When calcite-type chromium orthoborate (temperature: 300) is calculated with Boltzmann equation in r²SCAN (remark: without scattering by spins), the orientation-averaged phonon thermal conductivity at 300 K from r²SCAN Boltzmann transport calculations is 48.99 W/mK, the minimum over directions of the r2SCAN lattice thermal conductivity (LTC) at 300 K is 45.5 W/mK and the max/min LTC anisotropy at 300 K (DFT-r2SCAN + BTE) is 1.12.
We ran DFT (r2SCAN) on CrN2 (chromium dinitride) (space group P6_3/mmc, hexagonal) and found that its phonon thermal conductivity κ_ph in the direction where it is highest, from the Boltzmann equation with r2SCAN at 300 K is 203.99 W/mK.